Computed values

- GaAs5 (space group Pna2_1, orthorhombic): r2SCAN+rVV10 modulus of elasticity in shear 19 GPa, modulus of elasticity 47 GPa
- NaAuO2 (space group C2/m, monoclinic): DFT (r2SCAN) modulus of elasticity in shear 32 GPa, modulus of elasticity 84 GPa
- TiMoB4 (space group Immm, orthorhombic): DFT (r2SCAN) modulus of elasticity in shear 228 GPa, modulus of elasticity 543 GPa
- Cs2Mg3W4O16 (space group I-42d, tetragonal): r2SCAN+U modulus of elasticity in shear 11 GPa, modulus of elasticity 26 GPa
- CoMn2N3 (space group Imm2, orthorhombic): DFT (r2SCAN) modulus of elasticity in shear 42 GPa, modulus of elasticity 115 GPa
- Sn2As3P (space group Imm2): DFT (r2SCAN) modulus of elasticity in shear 19 GPa, modulus of elasticity 46 GPa
- RhBi2 (space group Fm-3m): r2SCAN+D3 modulus of elasticity in shear 24 GPa, modulus of elasticity 66 GPa
- Rb3TlRe4Te10 (space group R3): r2SCAN+rVV10 modulus of elasticity in shear 10 GPa, modulus of elasticity 25 GPa
- BaIr2As2 (space group I4/mmm, tetragonal): DFT (r2SCAN) modulus of elasticity in shear 47 GPa, modulus of elasticity 120 GPa
- SrWO2N (space group Pmma, orthorhombic): DFT (r2SCAN) modulus of elasticity in shear 115 GPa, modulus of elasticity 294 GPa
- ordered YGa0.5Al2.5 (space group Amm2, orthorhombic): DFT (r2SCAN) modulus of elasticity in shear 44 GPa, modulus of elasticity 111 GPa
- rhombohedral BaTiO3 (space group R3m): r2SCAN+rVV10 modulus of elasticity in shear 55 GPa, modulus of elasticity 143 GPa [expt.: BaTiO3 (P4mm): shear modulus = 37 GPa (298 K), Young's modulus = 110 GPa (ceramic, poled)]